- Ba3 Mg2 O14 Si4 Sr1 (space group Cm, monoclinic): HSE mean distance from Ba to its 8 nearest neighbours 2.793 Å, mean distance from Sr to its 8 nearest neighbours 2.690 Å